When the carbon-depositing step CH3C(O)2CHC(C)O* → CH3C(O)2CHCO* + C* on the (100) face of iridium is calculated with rev-vdW-DF2 (remark: this method missed its lab check), the activation energy from the adsorbed reactant is 1.04 eV.

When the elementary step NH3* → NH2* + H* on Cl-covered Mo(321) with 7.2 preadsorbed Cl atoms per nm² (surface cell area 1.11 nm²) is calculated with rev-vdW-DF2 (remark: this method missed its lab check on clean surfaces' barriers), the activation energy from the adsorbed reactant is 1.00 eV, the E_a,rev (from separately adsorbed products) is 1.72 eV and the ΔE_a,app (covered − clean), with gas-phase reference states is 0.37 eV.

We ran rev-vdW-DF2 on the reaction Ru(EtCp)2* → Ru(EtCp)* + (EtCp)* on Ru(10-15) (remark: this method missed its lab check; an adsorbate's ring lies on the surface, and has nearly left its metal) and found that its activation energy from the adsorbed reactant is 0.05 eV.

We ran rev-vdW-DF2 on the reaction Rh(hfac)(CO)2* → Rh(CF3C(O)CC(CF3)O)(CO)2* + H* on Rh(111) precovered with 23.5 B per nm² (1.57 nm² cell, hfac: hexafluoroacetylacetonate) (remark: this method missed its lab check on clean surfaces' barriers; the surface itself rearranges; the layer has a lower arrangement that the search missed; the barrier may be too high, as the path starts above the reactants' lowest state; the layer rearranges into a higher form than its reference, and a lower one may exist; the search may have missed a lower arrangement of the layer; only an estimate, as no saddle converged) and found that its activation energy from the adsorbed reactant is 2.02 eV.

We ran rev-vdW-DF2 on the reaction Mo(N(CH3)2)4* → Mo(N(CH3)2)3* + N(CH3)2* on Si-terminated tetragonal MoSi2(112) precovered with 1.2 N(CH3)2 per nm² (surface cell area 1.65 nm²) (remark: this method missed its lab check on clean surfaces' barriers; the saddle has no imaginary mode on a rigid slab; the barrier may be too low, as DFT didn't follow the whole path) and found that its activation energy from the adsorbed reactant is 0.01 eV, its E_a,rev (from separately adsorbed products) is 2.43 eV and its apparent activation energy relative to the gas-phase reactant is -3.19 eV.

We ran rev-vdW-DF2 on the reaction SiH2I2* → SiH2I* + I* on Ni/Si-terminated NiSi(111) precovered with 1.9 (EtCp) per nm² (1.54 nm² cell) (remark: this method missed its lab check on clean surfaces' barriers) and found that its activation energy from the adsorbed reactant is 0.04 eV, its E_a,rev (from separately adsorbed products) is 1.33 eV and its apparent activation energy relative to the gas-phase reactant is -0.95 eV.

We ran rev-vdW-DF2 on the reaction AlCpCl2* → AlCpCl* + Cl* on Al-terminated NiAl(100) (remark: this method missed its lab check; an adsorbate's ring lies on the surface, and has nearly left its metal) and found that its activation energy from the adsorbed reactant is 0.32 eV.

We ran r²SCAN+rVV10//rev-vdW-DF2 on the COH* → CO* + H* step on the (101) face of Al/Cu-terminated θ-CuAl2 (remark: the same calculation in rev-vdW-DF2 missed its lab check) and found that its activation energy from the adsorbed reactant is 0.63 eV.

When the reaction C2H6* → C2H5* + H* on Al-terminated D023-ZrAl3(110) is calculated with rev-vdW-DF2 (remark: this method missed its lab check), the activation energy from the adsorbed reactant is 1.33 eV and the apparent activation energy relative to the gas-phase reactant is 1.12 eV.